Calculated properties

Compound	Theory	Remark	Zero-point correction to the translocation barrier relative to the initial adsorption site [eV]
one Se atom on suspended h-BN monolayer with a four-atom hole around a removed N and its three neighbours, 6 rim dangling bonds each capped by one H	r2SCAN+rVV10	the atom probably desorbs more easily than it passes	0.00